[DFT-PBEsol] CoAu2CuBi2 (space group C2/m): N(E) within ~0.4 eV of EF = 0.694 states/eV per atom, maximum local spin moment = 1.083 μB
[BEEF-vdW] Sn3Si3C4Ge2 (space group Pmm2): N(E) within ~0.4 eV of EF = 0.146 states/eV per atom
[DFT (r2SCAN)] Sr₂Cr₃O₃S₂ (space group Pbam): N(E) within ~0.4 eV of EF = 0.134 states/eV per atom, spin polarization near EF = 90.51 %, maximum local spin moment = 3.704 μB
[HSE06+D3(BJ)] ordered Hf₀.₂₅Zr₀.₂₅Ti₀.₅Te₂ (space group P2/m), uniaxial [100] strain of -1.5%: N(E) within ~0.4 eV of EF = 0.247 states/eV per atom
[DFT-PBEsol] ScAg₂O₄ (space group I4₁/a), uniaxial [001] strain of +0.75% (remark: doubtful: the average over energy may be far from the value at the Fermi level itself, and can even change the other way): N(E) within ~0.4 eV of EF = 0.504 states/eV per atom
[BEEF-vdW] ordered NiSe₁.₅S₀.₅ (space group C2/m), 33% unlike-species pairs, C2/m ordering: N(E) within ~0.4 eV of EF = 0.491 states/eV per atom
[MS1] Zr₂Sn₂FeCo (space group P42₁2): N(E) within ~0.4 eV of EF = 0.649 states/eV per atom, spin polarization near EF = -12.96 %, maximum local spin moment = 1.996 μB
[DFT-PBEsol] MgFeIr (space group Imma), spins parallel: N(E) within ~0.4 eV of EF = 0.821 states/eV per atom, spin polarization near EF = -16.99 %, maximum local spin moment = 2.025 μB
[hybrid DFT (HSE06)] Cr₂NiAu (space group P4/mmm), uniaxial [110] strain of +2.4%: N(E) within ~0.4 eV of EF = 0.380 states/eV per atom, spin polarization near EF = -10.46 %, maximum local spin moment = 3.910 μB
[rVV10] ordered SnS₀.₅Se₁.₅ (space group Pmm2): N(E) within ~0.4 eV of EF = 0.218 states/eV per atom
[DFT-PBEsol] Ru₂Co₁₁NiZn₂ (space group I4/mmm), (001) biaxial strain, ε = -2%: N(E) within ~0.4 eV of EF = 1.533 states/eV per atom, spin polarization near EF = -25.40 %, maximum local spin moment = 1.341 μB, elastic strain energy = 7.730 meV per atom, mean biaxial stress (tension positive) = -5.806 GPa
[DFT (r2SCAN)] Nb₃VO₈ (space group Pmmm), uniaxial [100] strain of -2.4%: N(E) within ~0.4 eV of EF = 0.375 states/eV per atom, spin polarization near EF = 42.94 %, maximum local spin moment = 1.939 μB, elastic strain energy = 5.123 meV per atom, uniaxial stress σ (positive in tension) = -5.508 GPa